Computed values

compound; space group; functional; ΔEf [eV/atom]
La27 Pt17 Rh1; P1; r²SCAN; -1.03